RPBE//r2SCAN+rVV10 run on SiO2(101) surface (α-cristobalite) bearing 4.9 OH/nm² as single silanols, reaction O-H* + SiMe3(NEt2) → O-SiMe2(NEt2)* + CH4 (first ligand exchange), cell cross-section 1.63 nm² parallel to the surface (remark: not checked against measurements) finished: adsorption energy before reaction, E(adsorbed) − E(separated) = 0.21 eV, reaction energy after desorption of the gaseous product, relative to the separated reactants = -0.83 eV, overall reaction energy at the best site found, separated reactants to separated products = -1.13 eV, E_rxn with the gaseous product still adsorbed, relative to the separated reactants = -0.71 eV, desorption energy E_des (gaseous product) = -0.12 eV
HSE06-D3(BJ)//r2SCAN+rVV10 run on dimer-reconstructed Si(100)-(2×1) surface with each dimer atom capped by one Cl, etch step (*Si)2(*SiCl)Si• + SF4(g) → (*Si)2(*SiCl)SiF + SF3(g) (the dangling bond taking F from SF4), simulation cell with a 1.18 nm² cross-section parallel to the surface (remark: not checked against measurements) finished: E_ads of the reactant prior to reaction (more negative = stronger binding) = -0.20 eV, ΔEr from isolated reactants to desorbed products = -1.57 eV, energy change from the separated reactants to the products as adsorbed, desorption not included = -1.78 eV, desorption energy of the product molecule = 0.21 eV
HSE06-D3(BJ)//r2SCAN+rVV10 run on Ge(110) surface with H termination, reaction GeCl2(g) + H* → GeHCl2* (insertion in a surface bond) at a surface Ge atom, cell cross-section 1.36 nm² parallel to the surface (remark: not checked against measurements) finished: adsorption energy before reaction, E(adsorbed) − E(separated) = -0.74 eV, E_rxn (product vs. separated reactants) = -1.27 eV
r2SCAN+rVV10 run on otherwise H-covered Si(001)-2×1 with rebonded SB steps, reaction SiHCl3(g) → SiHCl2* + Cl* (dissociative adsorption; SiHCl2 goes to the Ge atom and Cl to the Si atom) at two neighbouring rebonded atoms at a step's foot (bare Si and bare Ge), 4.73 nm² cell (remark: not checked against measurements) finished: adsorption energy before reaction, E(adsorbed) − E(separated) = -0.39 eV, E_rxn (product vs. separated reactants) = -2.29 eV
HSE06-D3(BJ)//r2SCAN+rVV10 run on (100) face of β-ZrF4, ligand transfer F* + Al(CH3)3 → CH3* + AlF(CH3)2, which hands CH3 to a top Zr atom (originally bonded to 6 F), simulation cell with a 1.54 nm² cross-section parallel to the surface (remark: not checked against measurements) finished: E_ads of the reactant prior to reaction (more negative = stronger binding) = -1.32 eV, ΔEr from isolated reactants to desorbed products = 0.22 eV, energy change from the separated reactants to the products as adsorbed, desorption not included = -1.60 eV, desorption energy of the product molecule = 1.82 eV
HSE06-D3(BJ)//r2SCAN+rVV10 run on hydroxylated HfO2 (monoclinic) (001), 7.6 bridging OH/nm^2, reaction O-H* + Sn(NMe2)4 → O-Sn(NMe2)3* + HNMe2 (first ligand exchange), cell cross-section 1.06 nm² parallel to the surface (remark: not checked against measurements) finished: adsorption energy before reaction, E(adsorbed) − E(separated) = -2.13 eV, reaction energy after desorption of the gaseous product, relative to the separated reactants = -1.66 eV, overall reaction energy at the best site found, separated reactants to separated products = -2.27 eV, E_rxn with the gaseous product still adsorbed, relative to the separated reactants = -2.24 eV, desorption energy E_des (gaseous product) = 0.58 eV
r2SCAN+rVV10 run on amorphous Si3N4 with 4.3 NH2 and 4.3 NH per nm², etch step (*N)3Si(NH2) + H2O(g) → (*N)3Si(OH) + NH3(g) (H2O replacing NH2), at the Si that starts bonded to N at 1.72, N at 1.75, N at 1.77 and N at 1.77 Å, whose 1.72 Å bond breaks, 1.16 nm² cell (remark: not checked against measurements; one patch of a glass that a learned potential made; one site of one small amorphous model; the surface is metastable, as it has a lower form) finished: E_ads = E(surface + reactant) − E(surface) − E(reactant) = -0.74 eV